Calculated properties

[DFT (r2SCAN)] hexagonal CoPTb (No. 194), (10-13) surface, spin polarisation off: work function Φ = 3.26 eV
[DFT (r2SCAN)] orthorhombic Pt2Sb (No. 62), (100) surface: work function Φ = 4.71 eV
[DFT-LDA] tetragonal HfPt5Sn (No. 123), (112) surface: work function Φ = 5.40 eV
[DFT (r2SCAN)] cubic ordered Hf0.5Zr0.5Ru (No. 225), (100) surface: work function Φ = 3.34 eV
[DFT (r2SCAN)] orthorhombic Ag3GaMg2 (No. 65), (121) surface: work function Φ = 4.23 eV
[DFT (r2SCAN)] HfTiPd2 (I4/mmm), (101) surface: work function Φ = 3.50 eV
[r2SCAN+rVV10] orthorhombic N3NiTh2 (No. 71), (110) surface: work function Φ = 2.85 eV
[DFT (r2SCAN)] Ti2MnFe (Fm-3m), (110) surface: work function Φ = 4.43 eV